Calculated properties

- an extra Cl atom in amorphous W2C, mean over cells: r²SCAN (remark: not checked against measurements; a most stable site has a host atom moved to another place, and a lower one may have been missed; a site's energy may be too low, if the glass itself settled; a learned potential made the glass) zero-point correction to the solution energy at the most stable site (from Cl2 gas) 0.04 eV